Computed values

La2YbNiPt2Pb3 (space group Amm2); r2SCAN; 5d orbital population per La atom (occupied states): 2.1; occupied La 5d band center relative to the Fermi level: -2.56 eV; 4f orbital population per La atom (occupied states): 0.2; occupied La 4f band center relative to the Fermi level: -1.92 eV; 5d orbital population per Yb atom (occupied states): 1.8; occupied Yb 5d band center relative to the Fermi level: -3.45 eV
Y2Ta3Ge4 (space group P21/c); r2SCAN; 4d orbital population per Y atom (occupied states): 2.3; occupied Y 4d band center relative to the Fermi level: -2.49 eV; 5d orbital population per Ta atom (occupied states): 4.1; occupied Ta 5d band center relative to the Fermi level: -2.23 eV; 4s orbital population per Ge atom (occupied states): 1.3; occupied Ge 4s band center relative to the Fermi level: -9.29 eV
cubic Cd₄Al₆O₁₂S (space group I-43m); r2SCAN; 3p orbital population per S atom (occupied states): 5.2; mean energy of the filled sulfur 3p states measured from the valence band edge: -0.89 eV
orthorhombic Sr₄Ga₃Sn (space group Pmm2); r2SCAN; 4s orbital population per Ga atom (occupied states): 1.4; occupied Ga 4s band center relative to the Fermi level: -5.83 eV; 4p orbital population per Ga atom (occupied states): 2.8; occupied Ga 4p band center relative to the Fermi level: -1.47 eV; 5s orbital population per Sn atom (occupied states): 1.5; occupied Sn 5s band center relative to the Fermi level: -7.05 eV
tetragonal Zr₂MnSi₂ (space group P4/mbm); r2SCAN; 4d orbital population per Zr atom (occupied states): 3.3; occupied Zr 4d band center relative to the Fermi level: -2.19 eV; 3d orbital population per Mn atom (occupied states): 5.6; occupied Mn 3d band center relative to the Fermi level: -2.48 eV; 3p orbital population per Si atom (occupied states): 3.0; occupied Si 3p band center relative to the Fermi level: -3.32 eV
tetragonal FrK₂CoO₂ (space group I4/mmm); r2SCAN; 3p orbital population per K atom (occupied states): 5.9; mean energy of the filled potassium 3p states measured from the valence band edge: -14.85 eV; 3d orbital population per Co atom (occupied states): 7.5; mean energy of the filled cobalt 3d states measured from the valence band edge: -1.81 eV; 2p orbital population per O atom (occupied states): 5.2; mean energy of the filled oxygen 2p states measured from the valence band edge: -3.55 eV
rhombohedral LiGeBr₃ (space group R3c); r2SCAN+rVV10; 4s orbital population per Ge atom (occupied states): 1.9; mean energy of the filled germanium 4s states measured from the valence band edge: -6.16 eV; 4p orbital population per Ge atom (occupied states): 1.7; 4p orbital population per Br atom (occupied states): 5.4; mean energy of the filled bromine 4p states measured from the valence band edge: -2.35 eV
synchysite CaCe(CO₃)₂F; r2SCAN+U; 2p orbital population per O atom (occupied states): 4.8; mean energy of the filled oxygen 2p states measured from the valence band edge: -5.14 eV; 2p orbital population per F atom (occupied states): 5.5; mean energy of the filled fluorine 2p states measured from the valence band edge: -5.87 eV